DFT results

PET-OMAD-S (machine-learned potential) run on BiTi₄N₂S in P-6m2, Sn at the Ti position (site 1 of 2), 1 out of 16 finished: energy of substitution = 5.73 eV
DFT (PBEsol) run on TaMo4CN4 in P3m1, neutral Mo vacancy (site 4 of 4), 40-atom cell, from the pure elements finished: E_f = 3.59 eV
DFT (PBEsol) run on PdMg₂O₄ in Imma, Li at the Mg position (6-fold site), 1 out of 16 (remark: doubtful: the moment doesn't fit the electron count, so bands are partly filled on this k-mesh) finished: net spin magnetic moment per cell = 0.793 μ_B, largest atomic spin magnetic moment = 0.079 μ_B
HSE12 run on In3Ga3SSe5, Zn substituting for Ga (next to 1 In, 2 S and 1 Se) in a sheet, 1 in 9 (remark: doubtful) finished: VBM depth below vacuum = 6.39 eV
DFT (r2SCAN) run on Nb2CrMn in P4/mmm, neutral Nb vacancy, 32-atom cell finished: average nearest-neighbor outward relaxation at the defect site = 0.031 Å, maximum change in position of a host atom = 0.075 Å
DFT (PBEsol) run on Cu₄NiRh in P4/mmm finished: frequency of the lowest Γ-point optical mode (negative values denote imaginary frequencies) = 92.70 cm-1
hybrid DFT (HSE06) run on (10-10) rhombohedral barium bismuth oxide surface in R-3, 3.6 Å slab (remark: doubtful: this k-mesh is coarse for a metal) finished: electron affinity (EA) = 3.46 eV
MGGAC run on InCdRbI₄Br₂ in C2 finished: electron effective mass = 0.96 mₑ
DFT (PBEsol) run on Cd₂YSbO₆ in R3, Sn at the Sb position, 1 out of 4 (remark: doubtful: the moment doesn't fit the electron count, so bands are partly filled on this k-mesh) finished: calculated largest gap near E_F = 1.844 eV, calculated occupied-unoccupied gap = 0.000 eV
HISS run on LaIr2GaGe in P4/nmm finished: calculated energy gap = 0.00 eV
rVV10 run on TaW2S3Se3 in Cm, sheet, 3 layers finished: density of states N(E) averaged over approximately E_F ± 0.2 eV = 0.364 states/eV per atom
r2SCAN+D3(BJ) run on Pt3Se4Te2 in Cm finished: ΔE_f = -0.42 eV per atom
ωB97X run on MgSiSbAs in I2₁2₁2₁ finished: cell volume per atom = 26.6 Å³/atom
PET-OMat-S (machine-learned potential) run on Sn₂InNi₈ in Immm (remark: without LO-TO splitting) finished: highest-frequency Γ mode without LO–TO splitting = 253 cm-1
hybrid DFT (HSE06) run on (11-20) Ag₃Au₂La₄ surface in P-3m1, 10.2 Å slab (remark: doubtful: it includes the strain energy of another functional's geometry) finished: surface energy = 0.83 J/m²
DFT (r2SCAN) run on GaInPd₄Nb₂ in Pmmm finished: lattice parameter along the a axis = 2.917 Å, lattice parameter b = 5.853 Å, lattice parameter c = 7.510 Å, density = 10.31 g cm⁻³, mean nearest-neighbour distance = 2.752 Å, mean bond length at the In site for 12-fold coordination = 2.818 Å
hybrid DFT (HSE06) run on BaIr4In6 in I-42m (remark: doubtful: it includes the strain energy of another functional's geometry) finished: ΔE_f = -0.30 eV per atom
optB88-vdW run on (110) NbTiC₂ surface in P4/mmm, 8.8 Å slab finished: density of states N(E) averaged over approximately E_F ± 0.2 eV = 0.260 states/eV per atom
DFT (r2SCAN) run on TiCoScSi₂ in C2/m, neutral antisite Ti on the Si sublattice (3-fold site), supercell of 30 atoms finished: density of states N(E) averaged over approximately E_F ± 0.4 eV = 0.644 states/eV per atom
hybrid DFT (HSE06) run on BiCdAsO₅ in P-1 finished: calculated energy gap = 4.40 eV
DFT (PBEsol) run on Ba2AuTe2F2 in P-4m2, Sb substituting for Te, 1 in 8 finished: density of states N(E) averaged over approximately E_F ± 0.4 eV = 0.404 states/eV per atom
DFT (r2SCAN) run on TlKTe₂ in I4/mcm, Sb at the Te position, 1 out of 16 finished: energy of substitution = 1.46 eV
mTASK run on SnRh₃ in Pm-3m finished: density of states N(E) averaged over approximately E_F ± 0.4 eV = 0.865 states/eV per atom
PBEsol+SOC run on alpha-elemental tin in Fd-3m, substitutional Y impurity, 1 out of 32 (remark: doubtful: it includes the strain energy of another functional's geometry) finished: energy of substitution = 0.98 eV